DFT results

## L12 In3Y
GGA-PBE results
remark: doubtful
average vF: 6.632 10⁵ m/s

## PdCd3 [Pm-3m]
LAK results
average vF: 11.99 10⁵ m/s

## trigonal AsInNV [P3m1]
GGA-PBE results
remark: doubtful
average vF: 4.779 10⁵ m/s
highest spin magnetic moment among all atomic sites: 0.869 Bohr magnetons

## ZrN [Fm-3m], on the lattice of NbN
revPBE results
remark: doubtful
average vF: 11.03 10⁵ m/s

## TaNbP2 [Pmm2]
GGA-PBE results
remark: doubtful
average vF: 3.339 10⁵ m/s

## hexagonal manganese sulfide [P63/mmc]
GGA-PBEsol results
remark: not the ground state; doubtful
average vF: 3.439 10⁵ m/s

## trigonal silver gallium selenide [P3m1], in the unit cell of AgInSe2
GGA-PBEsol results
remark: doubtful
average vF: 2.401 10⁵ m/s

## orthorhombic CPbSnTi [Pmm2]
LDA results
remark: doubtful
average vF: 3.949 10⁵ m/s

## cubic ruthenium monosilicide [Fm-3m]
AM05 results
average vF: 3.273 10⁵ m/s
ΔE (vs. P213 phase): 738.8 meV per atom

## α-NiS [P63/mmc], -1% uniaxial strain along [1-100]
LDA results
remark: doubtful
average vF: 3.560 10⁵ m/s

## Ba3Ca [Fm-3m]
GGA-PBE results
remark: doubtful
average vF: 2.149 10⁵ m/s

## TiS2 [P-3m1], +2.4% uniaxial strain along [1-100]
PBE+D3(BJ) results
average vF: 3.107 10⁵ m/s
strain energy: 4.266 meV per atom
longitudinal stress in uniaxial tension (+) or compression (−): 3.163 GPa

## tetragonal CPb3 [P-4m2]
GGA-PBE results
remark: doubtful
average vF: 5.635 10⁵ m/s

## orthorhombic MoN2W [Pmm2], -1% strain applied along the [100] axis
LDA results
average vF: 5.338 10⁵ m/s

## dhcp gold
GGA-PBEsol results
remark: doubtful
average vF: 12.93 10⁵ m/s

## 1T-palladium diselenide, under 3 GPa
r²SCAN results
remark: doubtful
average vF: 5.531 10⁵ m/s